First-principles data

According to r2SCAN+rVV10, NaSb3O4Cl2 in Amm2, No. 38 has an aa component of the lattice thermal conductivity tensor at 300 K (BTE with r2SCAN force constants) of 4.12 W/(m·K), a κ_L along b at 300 K (r2SCAN, phonon BTE) of 3.81 W/(m·K), a c-axis phonon thermal conductivity κ_ph at T = 300 K (Boltzmann transport equation, r²SCAN meta-GGA) of 1.23 W/(m·K), a phonon mean free path at 50% cumulative lattice thermal conductivity at 300 K (BTE, r2SCAN) of 13.1 nm, an average LTC at 300 K excluding isotope scattering, from r2SCAN Boltzmann transport calculations of 3.06 W/(m·K) and a 4-phonon to total scattering rate ratio for heat-carrying modes (phonon BTE, r2SCAN, 300 K) of 7.7 %.
At the r²SCAN level, the Nb4ZnSi (221) surface in P4/mcc, No. 124 shows a WF of 4.03 eV.
According to r²SCAN, the Hf3ZrO (201) surface in Cm, No. 8 has a γ_surf of 2.04 J m-2.
According to strained cells' levels (r2SCAN, without spin-orbit coupling), LiSrSb in Pnma has a hole deformation potential Ξ_h of 1.7 eV.
At the r2SCAN+rVV10 with the gap of HSE06, with independent particles level, half-Heusler titanium nickel tin shows a k_film(193 nm) of 2.33 and a film n at 193 nm of 1.93.
At the r²SCAN level, Sr2MgAl7 in P-4m2, No. 115 shows a ρ of 2.83 g/cm^3, an energy relative to competing phases of -3 meV per atom, a cohesive energy E_c of 3.30 eV/atom and a density of states at the Fermi energy of 0.22 per eV per atom.
According to the bands' velocities (r2SCAN, with PBEsol's spin-orbit correction), SrTa2Ir2 in I4/mmm, No. 139 has a plasma energy ħω_p (r2SCAN) of 3.78 eV.
According to r2SCAN+rVV10, In2Sb2Se5 in P-3m1 has a formation energy of -0.39 eV/atom.